monoclinic Ni4 O5 Zn1 [C2/m] by GGA-PBEsol (remark: not the ground state) => largest spin moment on one atom 1.421 μB
hexagonal Au1 C2 Ti4 Zn1 [P-6m2] by HSE => calculated band gap 0.00 eV
tetragonal Co1 Ga1 Sc2 [P4/mmm] by r²SCAN => lattice constant a 3.234 Å, lattice constant c 6.605 Å
tetragonal Fe1 Ta4 Zn1 [P4/mcc], neutral iron on the zinc site (FeZn), 24-atom host supercell by r²SCAN => mean outward shift of the defect site's first shell of neighbours -0.069 Å, largest shift of a host atom 0.095 Å
rhombohedral Cr3 Mg1 S8 V1 [R3m], substitutional tin on the chromium site (Sn_Cr), 1-in-6 replacement by r²SCAN => net spin moment of the cell 16 μB, largest spin moment on one atom 3.000 μB
monoclinic Hf2 N3 Zr2 [C2/m], (001) surface, film 10.8 angstroms in thickness by r²SCAN => surface energy 2.05 J/m²
monoclinic ordered Zn0.375Cd0.625S [Cm] by MACE-MPA-0 (machine-learned potential) => bulk modulus 56 GPa
Pd2 Sb1 Y1, thin film exposing the (11-20) face, ≈11-Å-thick layer with the outermost Pd substituted by Ni, indices in the ordered crystal's lattice basis by BLYP => calculated band gap 0.00 eV
monoclinic Cl12 Cs2 Ta1 V1 [P2/m] by GGA-PBEsol => volume 30.6 Å³ per atom
NbMo2Rh [Ama2] by r²SCAN => density of states within about 0.4 eV of the Fermi level 1.051 states/eV per atom
orthorhombic Ga1 O1 Sc3 [Cmcm] by WC => calculated band gap 0.00 eV
cubic Mo1 Ta3 [Fm-3m], (110) surface, film 4.6 angstroms in thickness by r²SCAN => calculated band gap 0.00 eV